Simulation summary

PdTe<sub>5</sub> in No. 10 was studied in r2SCAN+rVV10, where its heat of formation equals -0.14 eV per atom.